Calculated properties

cubic CdLa3O in Pm-3m, #221 by DFT (r2SCAN) (remark: without LO-TO splitting) -> top optical phonon 337 cm-1
orthorhombic Li2PbSe3 in Imm2, #44 by DFT (r2SCAN) (remark: without LO-TO splitting) -> top optical phonon 356 cm-1
tetragonal LiVN2 in I-42d, #122 by hybrid DFT (HSE06) (remark: without LO-TO splitting) -> top optical phonon 957 cm-1
trigonal Nb3Co2Cu in P-3m1, #164 by DFT (PBEsol) (remark: without LO-TO splitting) -> top optical phonon 259 cm-1